First-principles data

CsGeIO6 [P312]; r²SCAN; energy of formation -1.1 eV per atom
AgBaO2 [P4/mmm]; PBEsol; energy of formation -1.5 eV per atom